{"formula": "Mg2PbS3 (11-20)", "sg": "P-3m1", "case": "slab thickness = 7.6 Å", "xc": "hybrid DFT (HSE06)", "electron affinity [eV]": 2.9}
{"formula": "Mg2Cd3S3Te2 (11-20)", "sg": "R3m", "case": "slab thickness = 6.4 Å", "xc": "DFT (r2SCAN)", "electron affinity [eV]": 3.6}
{"formula": "CaZnPH (11-20)", "sg": "P63mc", "case": "slab thickness = 4.0 Å", "xc": "DFT (PBEsol)", "electron affinity [eV]": 2.6}
{"formula": "RbAu2AsS4 (010)", "sg": "I222", "case": "slab thickness = 11.8 Å", "xc": "vdW-DF-C09", "electron affinity [eV]": 4.0}
{"formula": "NiO2", "case": "N at the O position in a sheet, substituted fraction x = 1/24", "xc": "DFT (r2SCAN)", "remark": "doubtful", "electron affinity [eV]": 7.5}
{"formula": "HfTiPt2Se8", "sg": "C2", "case": "2D form, layer number N = 1", "xc": "r2SCAN+D3(BJ)", "remark": "doubtful: the result may have an error that comes from the set-up or the analysis", "electron affinity [eV]": 4.7}
{"formula": "Zn3Se2Te", "sg": "Cc", "case": "(010) surface, 18.4 Å film", "xc": "DFT (r2SCAN)", "electron affinity [eV]": 3.7}
{"formula": "CaAg4P2 (001)", "sg": "P42/mnm", "case": "slab thickness = 4.1 Å", "xc": "hybrid DFT (HSE06)", "electron affinity [eV]": 3.7}
{"formula": "Hf2Zr3Se10", "sg": "C2/m", "case": "sheet, 2 layers", "xc": "HSE06+D3", "electron affinity [eV]": 5.0}
{"formula": "NaBi2NbO6 (010)", "sg": "P21/c", "case": "slab thickness = 6.0 Å", "xc": "DFT (PBEsol)", "electron affinity [eV]": 3.1}
{"formula": "RbTiSe2", "case": "(001) film, about 8 Å thick (on the ordered crystal's own axes), with S for the outermost Se", "xc": "DFT (PBEsol)", "electron affinity [eV]": 3.5}
{"formula": "Cu2CrSe4", "sg": "I-42m", "case": "2D form, layer number N = 1", "xc": "HLE17", "electron affinity [eV]": 6.4}
{"formula": "K2NiF6", "sg": "Fm-3m", "case": "(110) surface, 8.6 Å film", "xc": "DFT (r2SCAN)", "electron affinity [eV]": 6.4}
{"formula": "MgCdZnSe3 (010)", "sg": "Imm2", "case": "slab thickness = 8.3 Å", "xc": "PBEsol+D3", "electron affinity [eV]": 4.1}
{"formula": "Rb2OsCl4Br2", "sg": "I4/mmm", "case": "(100) surface, 10.7 Å film", "xc": "hybrid DFT (HSE06)", "remark": "doubtful: this k-mesh is coarse for a metal", "electron affinity [eV]": 5.1}
{"formula": "BeTlSbCl6", "sg": "P3", "case": "2D form, 2-layer-thick film", "xc": "DFT (LDA)", "remark": "doubtful", "electron affinity [eV]": 1.6}
{"formula": "CdHg2Se2Te", "sg": "Cmc21", "case": "(100) surface, 13.2 Å film", "xc": "DFT (LDA)", "electron affinity [eV]": 4.8}
{"formula": "PdAgO2 (100)", "sg": "C2/m", "case": "slab thickness = 11.5 Å", "xc": "hybrid DFT (HSE06)", "electron affinity [eV]": 3.4}
{"formula": "InAl2AsSb2 (010)", "sg": "Imm2", "case": "slab thickness = 6.5 Å", "xc": "PBEsol+SOC", "electron affinity [eV]": 4.9}
{"formula": "Cd2HgS2Te (100)", "sg": "Imm2", "case": "slab thickness = 12.9 Å", "xc": "TPSS", "electron affinity [eV]": 4.3}
{"formula": "HgIn4P4S (11-20)", "sg": "R3m", "case": "slab thickness = 6.2 Å", "xc": "hybrid DFT (HSE06)", "electron affinity [eV]": 4.3}
{"formula": "Hf2Pt2S3Se5", "case": "sheet", "xc": "HSEsol", "remark": "doubtful", "electron affinity [eV]": 4.8}
{"formula": "CaFeO2Cl (100)", "sg": "C2/m", "case": "slab thickness = 9.4 Å", "xc": "DFT (r2SCAN)", "remark": "not the ground state", "electron affinity [eV]": 5.1}
{"formula": "Sc3Ga2N5 (010)", "sg": "Immm", "case": "slab thickness = 8.9 Å", "xc": "MS-PBEl", "electron affinity [eV]": 2.7}